a-SiO2 with a surface OH coverage of 4.1 per nm², bis(1-dimethylamino-2-propoxo)copper adsorbed, 1.45 nm² cell by r2SCAN+rVV10 (remark: one patch of a glass that a learned potential made; the slab has a lower form) => Δμ per cell on adsorption (positive for positive end outward) 0.88 e Å, zero-point energy correction to the adsorption energy 0.02 eV, entropy of adsorption in the harmonic approximation at 250 °C and 1 bar -232 J/(mol K)
Ru(0001), with a full layer of H in fcc hollows, MoOCl4 adsorbed, 1.01 nm² cell by r2SCAN+rVV10 (remark: crowded by its periodic images; the adsorbed molecule is an ion) => Δμ per cell on adsorption (positive for positive end outward) -0.76 e Å, work function change ΔΦ on adsorption 1.36 eV, zero-point energy correction to the adsorption energy 0.00 eV, entropy of adsorption in the harmonic approximation at 250 °C and 1 bar -160 J/(mol K)
Co(0001), with a full layer of H in fcc hollows, MoO2Cl2 adsorbed, 0.84 nm² cell by r2SCAN+rVV10 => Δμ per cell on adsorption (positive for positive end outward) -0.13 e Å, work function change ΔΦ on adsorption 0.27 eV, zero-point energy correction to the adsorption energy 0.01 eV, entropy of adsorption in the harmonic approximation at 250 °C and 1 bar -156 J/(mol K)
disordered RuO2 layer on Ru(0001), with 3.8 OH per nm² (a model of ruthenium's native oxide), tetrakis(dimethylamido)zirconium adsorbed, 1.57 nm² cell by r2SCAN+rVV10 (remark: includes a change of the surface's moments; includes a rearrangement of the surface; one patch of a glass that a learned potential made) => Δμ per cell on adsorption (positive for positive end outward) 1.19 e Å, work function change ΔΦ on adsorption -1.37 eV, zero-point energy correction to the adsorption energy 0.18 eV, entropy of adsorption in the harmonic approximation at 250 °C and 1 bar -287 J/(mol K)
(2×1) oxygen-covered W(110) surface (½ ML in threefold sites), bis(cyclopentadienyl)ruthenium adsorbed, 1.13 nm² cell by r2SCAN+rVV10 => Δμ per cell on adsorption (positive for positive end outward) 0.42 e Å, work function change ΔΦ on adsorption -0.68 eV, zero-point energy correction to the adsorption energy 0.02 eV, entropy of adsorption in the harmonic approximation at 250 °C and 1 bar -155 J/(mol K)
amorphous MoO3 with 4.1 OH per nm² (a model of molybdenum's native oxide), carrying the product of Ru(cymene)(chd) → Ru(cymene)* + chd, H2 adsorbed, 1.46 nm² cell by r2SCAN+rVV10 (remark: includes a rearrangement of the surface; one patch of a glass that a learned potential made; the precursor's own reaction is doubtful) => Δμ per cell on adsorption (positive for positive end outward) 0.14 e Å, zero-point energy correction to the adsorption energy 0.15 eV, entropy of adsorption in the harmonic approximation at 250 °C and 1 bar -119 J/(mol K)
Si0.5Ge0.5(100) with Si-OH and Ge-H on every dimer, zigzagging between the two sides of the row, tricarbonyl(trimethylenemethane)ruthenium adsorbed, 1.22 nm² cell by r2SCAN+rVV10 (remark: one random arrangement of the alloy) => Δμ per cell on adsorption (positive for positive end outward) -0.11 e Å, zero-point energy correction to the adsorption energy 0.03 eV, entropy of adsorption in the harmonic approximation at 250 °C and 1 bar -183 J/(mol K)
amorphous Si3N4 with 4.3 NH2 and 4.3 NH per nm², Si(NCO)4 adsorbed, 1.16 nm² cell by r2SCAN+rVV10 (remark: one patch of a glass that a learned potential made; the slab has a lower form) => Δμ per cell on adsorption (positive for positive end outward) -0.35 e Å, zero-point energy correction to the adsorption energy 0.03 eV, entropy of adsorption in the harmonic approximation at 250 °C and 1 bar -219 J/(mol K)
Mo(110) (clean surface), H2 adsorbed on a full inhibitor layer of pyridine (bound by pyridine → C5H4N* + ½ H2; 4.6 per nm²), 1.54 nm² cell by r2SCAN+rVV10 => Δμ per cell on adsorption (positive for positive end outward) -0.01 e Å, work function change ΔΦ on adsorption 0.02 eV, zero-point energy correction to the adsorption energy 0.05 eV, entropy of adsorption in the harmonic approximation at 250 °C and 1 bar -69 J/(mol K)
bare Cu(111), dicobalt hexacarbonyl tert-butylacetylene adsorbed, 1.48 nm² cell by r2SCAN+rVV10 (remark: a lower, reacted state exists; the adsorbed molecule has a nearly broken bond) => Δμ per cell on adsorption (positive for positive end outward) 0.24 e Å, work function change ΔΦ on adsorption -0.29 eV, zero-point energy correction to the adsorption energy -0.09 eV
TiN(111), with a full layer of O in the places of the next N, and H on one O in three, carrying the product of O-H* + CoCp(CO)2 → O-Co(CO)2* + CpH, H2 adsorbed, 0.93 nm² cell by r2SCAN+rVV10 (remark: includes a rearrangement of the surface; the precursor's own reaction is doubtful) => Δμ per cell on adsorption (positive for positive end outward) -0.12 e Å, work function change ΔΦ on adsorption 0.23 eV, zero-point energy correction to the adsorption energy 0.14 eV, entropy of adsorption in the harmonic approximation at 250 °C and 1 bar -115 J/(mol K)
OH-covered m-HfO2(-111) (terminal hydroxyls: 2.3 nm⁻², bridging hydroxyls: 2.3 nm⁻²), Mo(CO)6 adsorbed, 1.31 nm² cell by r2SCAN+rVV10 => Δμ per cell on adsorption (positive for positive end outward) 0.26 e Å, zero-point energy correction to the adsorption energy 0.03 eV, entropy of adsorption in the harmonic approximation at 250 °C and 1 bar -185 J/(mol K)
pristine cubic TaN(100), distorted, (ethylcyclopentadienyl)(pyrrolyl)ruthenium adsorbed, 1.54 nm² cell by r2SCAN+rVV10 (remark: a structure isn't fully relaxed; the adsorbed molecule has a nearly broken bond; the ideal slab's distortion is peculiar to this cell) => Δμ per cell on adsorption (positive for positive end outward) 0.24 e Å, work function change ΔΦ on adsorption -0.22 eV, zero-point energy correction to the adsorption energy 0.00 eV, entropy of adsorption in the harmonic approximation at 250 °C and 1 bar -195 J/(mol K)
Si(100)-(2×1), with one H on each dimer atom, carrying the product of RuO4 → RuO3* + O* (with further changes of bonds, opening one of the surface's Si-Si bonds, with one of its O inserted into a bond of the surface), H2 adsorbed, 1.18 nm² cell by r2SCAN+rVV10 (remark: the precursor's own reaction is doubtful; the reference surface relaxed to a lower form) => Δμ per cell on adsorption (positive for positive end outward) 0.00 e Å, zero-point energy correction to the adsorption energy 0.05 eV, entropy of adsorption in the harmonic approximation at 250 °C and 1 bar -68 J/(mol K)